Calculated properties

Compound  System  Functional  Remark  Transition level above valence band of monoclinic HfO2 (+1/-1) [eV]
an O vacancy with added H near the interface of monoclinic HfO2(001) on amorphous SiO2  2.0 Å into the amorphous SiO2 from interface 1  HSE06 hybrid DFT  one site in one model; includes a wider rearrangement of the stack; this method missed its lab check  5.01